At the PBEsol level, Ag2HgZrTe4 [I-42m] shows a c33 of 52.83 GPa, a c44 of 7.37 GPa, an isotropic Poisson ratio (VRH) of 0.433, a polycrystalline longitudinal elastic wave velocity v_l of 2.916 km/s, a transverse elastic wave velocity in the polycrystal of 1.005 km/s and a Debye temperature (elastic) of 106.4 K.
According to PBEsol, CaAgIn [I4/mmm] (on the lattice of CaMgIn) has a phonon-limited in-plane resistivity ρ_ab at 300 K of 25.46 uOhm cm, a phonon resistivity ρ_ph parallel to c at T = 300 K of 74.75 uOhm cm, an EPC constant λ of 0.705 and a mean free path of electrons at 300 K of 4.478 nm.
According to MACE-MPA-0 (machine-learned potential), La2Ni2AsSb [Amm2] has a highest Gamma-point phonon wavenumber of the calculated cell of 234.5 1/cm.
At the HSE06 level, LiBaSb [P6_3/mmc] shows a calculated minimum direct energy gap of 1.454 eV.
At the DD-RSH-CAM level, NaScAg2Cl6 [R3] (+1.5% biaxial strain in the (0001) plane, other dimensions held) shows a calculated bandgap energy of 6.3 eV.
According to PBEsol, ZnGeSe3 [R-3] has a wavenumber of the lowest-lying optical phonon at the Brillouin zone centre (negative if imaginary) of 55.64 1/cm.
At the HLE16 level, Ge3N2O3 [Cmcm] shows a mean high-frequency relative permittivity of 4.733 and a directionally averaged long-wavelength refractive index of 2.175.
According to r²SCAN, GaB3As2PSb [Cm] has a V/N of 16 A^3/atom.
According to r²SCAN, Ca2AuSi [Fm-3m] has a heat of formation of -0.6 eV atom⁻¹.
At the LDA level, Al3BN2P2 [P-4m2] (+1.6% biaxial strain in the (001) plane) shows a wavenumber of the lowest-lying optical phonon at the Brillouin zone centre (negative if imaginary) of 175.1 1/cm.
At the MACE-MPA-0 (machine-learned potential) level, Lu2O2Se [P-3m1] shows a heat of formation of -3.3 eV atom⁻¹.
According to rMS-RPBEl, Ca2BiSb2 [Immm] (+2.4% biaxial strain in the (100) plane) has a density of states N(E) averaged over approximately E_F ± 0.2 eV of 0.426 states/eV per atom, an E_strain of 6.153 meV/atom and a mean biaxial stress (tension positive) of 1.230 GPa.